First-principles data

According to r2SCAN meta-GGA, La2Pd3Au4 (Fmmm) has a longest La bond length in the first coordination shell of 3.661 Å.